Simulation summary

Formula & Symmetry & System & Theory & Remark & Theoretical E$_g$ [eV] & experiment \\
\hline
Ge$_4$HfNb$_4$Ti$_2$Zr & Amm2, #38 & +2% strain along [100], no Poisson relaxation & r2SCAN meta-GGA & - & 0.00 & - \\
HfTe$_6$VZr & Cm, #8 & ferromagnetic (010) planes stacked antiferromagnetically & HSE06+D3(BJ) & - & 0.00 & - \\
AsCdGdO & P4/nmm, #129 & - & LDA+U+SOC & - & 0.64 & - \\
BiCsGeI$_6$ & P312, #149 & - & HSE06 hybrid DFT & - & 3.11 & - \\
AuGaZn$_2$ & P4/mmm, #123 & - & TASK & - & 0.00 & - \\
C$_3$H$_5$AuClN & P2$_1$/m, #11 & at 4 gigapascals & r²SCAN+D3(BJ) & - & 3.11 & - \\
CsGeS$_5$Ta & P$\bar{1}$, #2 & +2.4% (001) biaxial strain & DFT (PBEsol) & - & 1.02 & unstrained CsGeS5Ta (triclinic): band gap 1.99 eV \\
CuHf$_6$SeTe & P$\bar{6}$, #174 & - & rMS-RPBEl & - & 0.00 & - \\
Cu2ZnSnS2Se2 & C2 & - & GAM & doubtful: the gap is so narrow that the bands may be crossed or inverted & 0.09 & - \\
LiO$_3$U & R$\bar{3}$c, #167 & - & r2SCAN meta-GGA & - & 1.23 & - \\
NiAs-type scandium monotelluride & - & - & HSE06 hybrid DFT & - & 0.00 & - \\
Cu$_2$GeS$_2$Te & Imm2, #44 & - & evGW@r²SCAN & - & 0.69 & - \\
Mg2AsP7 & P1 & -1% uniaxial strain along [001] & HSE06 hybrid DFT & - & 1.05 & - \\
AuCaNSr & Cmcm, #63 & - & DFT (PBEsol) & - & 0.00 & - \\
AsIrTe & Pca2$_1$, #29 & - & DFT (PBEsol) & - & 0.63 & - \\
Cd2SnGeAs2Sb2 & P1 & - & r2SCAN meta-GGA & - & 0.00 & - \\
BiCu$_2$SbSr$_2$ & P$\bar{4}$m2, #115 & constrained to the Ca$_2$Cu$_2$BiSb lattice & HISS+SOC & - & 0.00 & - \\
CoNi$_5$O$_8$ & F$\bar{4}$3m, #216 & under biaxial strain of +2% in the (111) plane, other dimensions fixed & r2SCAN meta-GGA & - & 0.00 & - \\
AlIn$_2$Se$_4$ & I$\bar{4}$, #82 & - & r²SCAN+D3(BJ) & - & 0.00 & - \\
Ga$_3$Y & Pm$\bar{3}$m, #221 & - & LDA (VWN) & - & 0.00 & - \\
S$_4$Sn$_3$Te$_4$Ti & C2, #5 & +1.5% (100) biaxial strain & HSE06 hybrid DFT & - & 0.00 & - \\
Cd$_5$FeZr$_6$ & Immm, #71 & at 2 gigapascals & DFT (PBEsol) & - & 0.00 & - \\
RhSnTe & P21/c & at 0.5 GPa & DFT (PBEsol) & doubtful: the gap is so narrow that the bands may be crossed or inverted & 0.06 & - \\
Heusler AlCo$_2$Nb & - & uniaxial [001] strain of -1% & DFT-LDA & - & 0.00 & - \\
Ca$_2$N$_4$SrTe & Pmn2$_1$, #31 & - & r2SCAN meta-GGA & - & 2.14 & - \\
UPt2In & I4/mmm & +2% biaxial strain in the (001) plane & PBEsol+SOC & - & 0.00 & - \\
Br$_2$ISc & C2/m, #12 & - & vdW-DF & - & 2.40 & - \\
GdY2Ag3In3 & Amm2 & +1% biaxial strain in the (001) plane & r2SCAN meta-GGA & - & 0.00 & - \\
Cu$_2$GeLuP & I4mm, #107 & - & HSEsol & - & 0.00 & - \\
Nb2TaAl & P4/mmm & - & PBEsol+DMFT & - & 0.00 & - \\
Rh$_4$ScZnZr$_2$ & R$\bar{3}$m, #166 & +1.5% (11$\bar{2}$0) biaxial strain & DFT (PBEsol) & - & 0.00 & - \\
C$_6$HfTa$_6$V$_2$ & Immm, #71 & under biaxial strain of -3.6% in the (010) plane, other dimensions fixed & DFT (PBEsol) & - & 0.00 & - \\